First-principles data

Crystal; System; Functional; Remark; Average a-axis dynamical effective charge of zirconium [e]; Mean zirconium dynamical effective charge along the b axis [e]; Average dynamical effective charge of zirconium in the c direction [e]; Average a-axis dynamical effective charge of oxygen [e]; Mean oxygen dynamical effective charge along the b axis [e]; Average dynamical effective charge of oxygen in the c direction [e]
Ruddlesden-Popper-type Sr5Ti4O13 with zirconium substituting for 2 of the titanium atoms in 2 formula units; lowest arrangement found, stress-free, space group Cc, the ideal Ruddlesden-Popper cell's axes a ≤ b; PBEsol on r²SCAN+rVV10 geometries; not checked against measurements; 6.04; 6.04; 6.33; -2.99; -2.99; -2.91